Simulation summary

TiMg2SiO6 in R3, #146 was studied in SevenNet-l3i5+D3(BJ) (machine-learned potential), where its bulk modulus equals 188 GPa.
Within MACE-MPA-0 (machine-learned potential), Cr2TiMoN4 in P2/m, #10 is found to have a bulk modulus of 228 GPa.